Computed values

Q: What does DFT-r2SCAN give for an extra Ba atom in fluorosilicate glass (SiOF) with 7% F (Fermi level at mid-gap) (remark: not checked against measurements; the glass is a bond-switching model)?
A: The energetically favored charge state is 2 e.

Task: estimate the HSE06 on r2SCAN geometries result for substitutional Cu on the Si site at the C core of the basal 90° Shockley partial dislocation in SiC (P6₃mc) (4H polytype, Burgers vector 1/3⟨1-100⟩, line along ⟨11-20⟩, glide plane (0001), core structure: glide set, with the double-period reconstruction, one defect per 12.3 Å of line) (remark: not checked against measurements).
Answer: most stable charge state at the dislocation core with the Fermi level at mid-gap -1 e, lowest-formation-energy charge state in the bulk crystal, E_F at midgap -1 e, charge transition level ε(0/-1) at the dislocation core, relative to the bulk VBM 1.28 eV, charge transition level ε(-1/-2) at the dislocation core, relative to the bulk VBM 2.31 eV, (+1/0) transition level above the bulk valence band maximum for the defect in bulk material 0.05 eV and (0/-1) transition level above the bulk valence band maximum for the defect in bulk material 1.23 eV

Q: What does HSE06 on r2SCAN geometries give for Cu interstitial at the As-core 30° Shockley partial dislocation in GaAs (F-43m) (Burgers vector 1/6⟨112⟩, line along ⟨110⟩, glide plane (111), core structure: glide set, with its core atoms paired along the line, one defect per 16.0 Å of line) (remark: not checked against measurements)?
A: The most stable charge state at the dislocation core with the Fermi level at mid-gap is -1 e and the lowest-formation-energy charge state in the bulk crystal, E_F at midgap is 1 e.

Q: What does DFT-r2SCAN give for an additional Sb atom in carbon-doped oxide (SiCOH) with one methyl per Si atom (Fermi level at mid-gap) (remark: not checked against measurements; the glass is a bond-switching model)?
A: The energetically favored charge state is 0.00 e.